r2SCAN meta-GGA gives the (010) surface of La2AgSi (space group P21/m) (6.6 Å film) a work function of 2.8 eV.
r2SCAN meta-GGA predicts that indium incorporated on the gallium sublattice (site 1 of 4) in Ga₄Al₄NP₇ (space group P1, no. 1) (1 in 8) has a lattice constant a of 3.814 Å, a lattice constant b of 6.573 Å, a lattice constant c of 12.59 Å, a mean distance from the doped site to its 4 nearest neighbours of 2.483 Å and a change in volume per atom of 1.683 %.